Calculated properties

According to PBEsol, cluster of 2 Ag atoms on freestanding single-layer MoS2 with one S vacancy per 16 top-layer S sites (no chemical reaction with the support) (remark: the same calculation in r2SCAN+rVV10 missed its lab check; only one of the forms has an atom in the vacancy; a much lower form may have been missed; the flat form isn't level) has an energy of the heaped or upright form less the flat-lying form of 1.06 eV.

According to ωB97M-V//ωB97X-D3(BJ), the gas-phase dissociative ionization e⁻ + ZnCl(OEt) → ZnCl + OEt⁺ (rearranged) + 2 e⁻ (remark: not checked against measurements) has a thermochemical threshold energy at 0 K of 9.73 eV.

At the HSE06-D3(BJ)//r2SCAN+rVV10 level, the reaction O-H* + HfCpCl3 → O-HfCl3* + CpH (HfCpCl3 = trichloro(cyclopentadienyl)hafnium) on a-MoO3 with 4.1 OH/nm² (Mo native oxide model) (1.46 nm² supercell) (remark: r2SCAN+rVV10 missed its lab check on barriers; one patch of a glass that a learned potential made) shows an activation barrier (from the adsorbed state) of 1.38 eV and a transition-state energy (relative to the separated reactants) of 0.50 eV.

According to r2SCAN+rVV10, the reaction Si-CH3 + HF → Si-F + CH4 of one molecule with one Si-CH3 bond in OSG network (SiCOH) of composition Si22C22O33H66 with as many CH3 groups as silicon atoms (one bond chosen as representative, 1.84 Å long, coordination 3 O + 1 C at the attacked Si and 3 H + 1 Si at the leaving C, angles to the bond at that C 109°, 111°, 113°) (remark: this method missed its lab check on reaction energies; the glass is a bond-switching model) has a reaction energy (from the free gas and the empty glass, with the by-product removed to the gas, negative if favourable) of -1.59 eV.

According to r2SCAN+rVV10, free-standing 2H-WSe2 monolayer with an adsorbed Si atom (remark: not checked against measurements) has a binding energy of the free neutral atom to the sheet (positive if bound) of 1.20 eV.

According to LDA, GaN (wurtzite), Sr content 8.33% and Ge content 8.33% of cation sites (zero stress, single Ga40Sr4Ge4N48 SQS, monodomain state) (remark: not checked against measurements; the atoms moved further after the cell was relaxed, which leaves some stress) has a piezoelectric constant e33 of 1.09 C/m², a piezoelectric constant e31 of -0.34 C/m², a piezoelectric constant e15 of -0.37 C/m² and a piezoelectric constant e31,f of a clamped film of -0.68 C/m².

According to PBEsol (partly with r2SCAN force constants) + T-matrix and Boltzmann transport, a carbon-on-hafnium substitution in m-hafnium(IV) oxide (q = -4, C relaxed off-site to a vacancy–interstitial-like geometry, no electron–phonon scattering, defect density 1e20 cm⁻³, T = 300 K, relaxation time approximation) (remark: the same calculation in r2SCAN missed its lab check on dopants that give free carriers; the defect's scattering is probably a little low; the host's anharmonic force constants fit less well than usual) has a phonon frequency (below which 50% of the heat is carried) of 2.0 THz and a phonon mean free path (below which 50% of the heat is carried) of 27 nm.

At the B2GP-PLYP-D3(BJ)//ωB97X-D3(BJ) level, the ionizing collision of an electron with a free CHClBrI molecule producing CHClI + Br⁺ + 2e (remark: this method's mean absolute error is over its lab check's limit) shows a thermochemical threshold energy at 0 K of 14.13 eV.

At the r2SCAN+rVV10 level, the reaction Si-H* + ZrCl4 → Si-Cl* + ZrHCl3 (ligand's swap with surface hydrogen) on (2×1) dimer reconstruction of silicon (100) bearing one chemisorbed hydrogen atom on each dimer atom (1.18 nm² supercell) (remark: its k-points omit Γ, so the gap may be too wide) shows a highest occupied level of the slab (before the step, relative to vacuum) of -5.25 eV, a lowest unoccupied level of the slab (before the step, relative to vacuum) of -3.56 eV and a highest occupied level of the slab (after the step, with any gaseous product gone, relative to vacuum) of -5.46 eV.

According to optB88-vdW//PBE0-D3(BJ), the gas-phase reaction CH3CH(CH3)NH2 → CH3CHCH2 + NH3 (remark: not checked against measurements) has a reaction enthalpy at 298 K of 57.6 kJ/mol.

At the CCSD(T)//ωB97X-D3(BJ) level, the gas-phase dissociative electron attachment e⁻ + Ta(O)Me → TaMe⁻ + O (remark: not checked against measurements) shows a thermochemical threshold energy at 0 K of 7.39 eV.

At the HSE06 ΔSCF on r2SCAN+rVV10 geometries level, an O atom (in CH3O3S; bonded to S, and to La of the surface; accepting an H bond from O) of the adsorbed product of the step OH* + MeSO3H → O3SMe* + H2O on hydroxylated hexagonal La2O3(0001), with 10.0 OH per nm² (coverage 0.83 per nm²) (remark: its lab check passed, but had no case like this; one of several forms of this termination; the surface is metastable, as it has a lower form; the substrate's O line converged slowly; the product may have lower forms; a little less sure, as it converged slowly) shows a core-level O 1s binding-energy shift (relative to the substrate's own line) of 4.13 eV.

At the r2SCAN ΔSCF level, an O atom (bonded to 1 Nb at 1.80 Å and 1 Ti at 1.97 Å with an angle of 122°; bonded to the added Nb; 1.9 Å into the monoclinic HfO2(010) from the electrode's outer plane) at Nb on Hf's site (2.9 Å into the monoclinic HfO2(010) from the electrode's outer plane) in a stack of TiN(001)/m-HfO2(010)/TiN(001) (+3.7 O/nm²) (remark: atoms' shifts narrowly missed their lab check; one small model of the interface; the oxide's binding energies are probably too high) shows a core-level O 1s binding energy (from the Fermi level, calibrated to one measured line) of 530.45 eV.

According to HSE06 at r2SCAN's lattice, C on Si's site next to P on Si's site in beta-Si3N4 [P63/m] (charge +1, Cs symmetry, local vibrational mode: the 3rd highest of 5) has a harmonic wavenumber of 1230 cm-1.

According to RPBE//rev-vdW-DF2, an adlayer of CH2CHCH2 on Si-terminated CoSi2(111) (1.12 nm² cell) (remark: not checked against measurements; the surface itself rearranges; a forced packing, past saturation) has a mean formation energy per adsorbate (9.0 per nm², against CH4(g) and H2(g)) of 4.98 eV.

At the transition-state theory on HSE06-D3(BJ)//r2SCAN+rVV10 level, pentanenitrile adsorbed on amorphous SiO2 with 4.1 OH per 100 Å² of surface (1.45 nm² supercell) (remark: not checked against measurements; one patch of a glass that a learned potential made; the slab has a lower form) shows a Arrhenius activation energy of molecular desorption (250 °C) of 1.22 eV, a log10 of the rate constant of molecular desorption in s⁻¹ (150 °C) of 3.7, a log10 of the rate constant of molecular desorption in s⁻¹ (250 °C) of 6.5, a log10 of the rate constant of molecular desorption in s⁻¹ (350 °C) of 8.3 and a log10 of the rate constant of molecular desorption in s⁻¹ (450 °C) of 9.7.